{"compound": "molybdenum phosphide MoP", "space_group": "P-6m2, No. 187", "system": "Si impurity, element-rich limits at μi = μi(pure element) or where a vacancy formation energy reaches zero, other compounds neglected", "method": "RPBE on r2SCAN geometries", "remark": "the same calculation in r2SCAN missed its lab check; this route is in doubt", "Q (V_Mo mechanism, equilibrium, Mo-rich, from the most stable site) [eV]": 9.24, "equilibrium Ea for Mo-vacancy-assisted diffusion from the ground-state site, P-rich [eV]": 5.48}
{"compound": "Mo3Si", "space_group": "Pm-3n", "system": "dissolved Zr, rich limits set by the pure elements or spontaneous vacancies, ignoring other compounds", "method": "PBEsol on r2SCAN geometries", "remark": "the same calculation in r2SCAN missed its lab check", "Q (V_Mo mechanism, equilibrium, Mo-rich, from the most stable site) [eV]": 5.36, "equilibrium Ea for Mo-vacancy-assisted diffusion from the ground-state site, Si-rich [eV]": 4.87}
{"compound": "molybdenum carbide MoC", "space_group": "P-6m2, No. 187", "system": "In impurity, element-rich limits at μi = μi(pure element) or where a vacancy formation energy reaches zero, other compounds neglected", "method": "RPBE on r2SCAN geometries", "remark": "the same calculation in r2SCAN missed its lab check; this route is in doubt", "Q (V_Mo mechanism, equilibrium, Mo-rich, from the most stable site) [eV]": 8.23, "equilibrium Ea for C-vacancy-assisted diffusion from the ground-state site, Mo-rich [eV]": 7.04, "equilibrium Ea for Mo-vacancy-assisted diffusion from the ground-state site, C-rich [eV]": 7.87, "Q (V_C mechanism, equilibrium, C-rich, from the most stable site) [eV]": 8.15}
{"compound": "intermetallic Mo3Al", "space_group": "Pm-3n, No. 223", "system": "Sb impurity, element-rich limits at μi = μi(pure element) or where a vacancy formation energy reaches zero, other compounds neglected", "method": "PBEsol on r2SCAN geometries", "remark": "the same calculation in r2SCAN missed its lab check; this route is in doubt", "Q (V_Mo mechanism, equilibrium, Mo-rich, from the most stable site) [eV]": 7.68, "equilibrium Ea for Mo-vacancy-assisted diffusion from the ground-state site, Al-rich [eV]": 6.09}
{"compound": "MoN", "space_group": "Pnma", "system": "dissolved Ge, rich limits set by the pure elements or spontaneous vacancies, ignoring other compounds", "method": "optB86b-vdW on r2SCAN geometries", "remark": "the same calculation in r2SCAN missed its lab check; the perfect host can distort, which makes this less sure; this route is in doubt", "Q (V_Mo mechanism, equilibrium, Mo-rich, from the most stable site) [eV]": 3.17, "equilibrium Ea for Mo-vacancy-assisted diffusion from the ground-state site, N-rich [eV]": 2.09}
{"compound": "molybdenum carbide Mo2C", "space_group": "Pbcn, No. 60", "system": "Pt impurity, element-rich limits at μi = μi(pure element) or where a vacancy formation energy reaches zero, other compounds neglected", "method": "DFT-r2SCAN", "remark": "this method missed its lab check", "Q (V_Mo mechanism, equilibrium, Mo-rich, from the most stable site) [eV]": 4.79, "equilibrium Ea for Mo-vacancy-assisted diffusion from the ground-state site, C-rich [eV]": 4.54}